r²SCAN+rVV10 gives intermetallic Co3CuAl4 [P2/m] a DOS within ~0.4 eV of EF of 0.468 states/eV per atom. DD-r²SCANH gives substitutional arsenic on the sulfur site (As_S) in MoSCl3 [P-1] (1 in every 8 substituted) a calculated electronic gap between occupied and empty levels of 2.035 eV, a net spin magnetic moment per cell of 7 Bohr magnetons and a largest atomic spin magnetic moment of 1.223 Bohr magnetons. r2SCAN meta-GGA gives the (100) surface of La2Mn2O3Se2 [I4/mmm] (4.0 Å film) (remark: not the ground state) a largest atomic spin magnetic moment of 4.252 Bohr magnetons. HSE06 hybrid DFT gives a neutral Ru vacancy in Sc4RuInGa2 [R-3m] (32-atom cell) a DOS within ~0.4 eV of EF of 0.328 states/eV per atom.